First-principles data

Within ωB97M-V//ωB97X-D3(BJ), gaseous Cr(CO)4(PH3) (name: tetracarbonyl(phosphine)chromium) is found to have a C-centred 2p character of the orbital holding the additional electron in the structurally relaxed anion of 34 %, a Cr-centred 3d character of the orbital holding the additional electron in the structurally relaxed anion of 33 %, an O-centred 2p character of the orbital holding the additional electron in the structurally relaxed anion of 15 %, an excess-electron orbital weight outside the occupied free-atom shells (relaxed anion) of 6 % and a r_rms of the extra electron's orbital in the relaxed anion of 2.0 Å.